First-principles data

## Cu8O2SeS (space group F-43m)
r2SCAN+D4 results
remark: doubtful: the cell and its end members may not have kept one structure
energy of mixing from Cu4OS and Cu4OSe in the P-43m structure: 8.511 meV/atom

## Cd4Zn2SeSTe4 (space group C2)
LDA results
density: 5.896 g/cm³
mean distance to the nearest neighbour: 2.570 Å
lattice constant a: 6.081 Å
lattice constant b: 18.31 Å
lattice constant c: 6.081 Å
β of the conventional cell: 90.60 °